First-principles data

| Formula | Case | Functional | Remark | Decadic logarithm of the reactive sticking coefficient at 300 °C in the absence of blocking by the layer |
|---|---|---|---|---|
| elementary step HI* → H* + I* on O/Ru(0001) (O precoverage 11.8 nm⁻²) | simulation cell of 1.02 nm² in the surface plane | harmonic transition-state theory on rev-vdW-DF2 | this method missed its lab check on clean surfaces' barriers; any barrier to entering the layer is left out; the saddle is mainly another motion than the bond's breaking | 0.0 |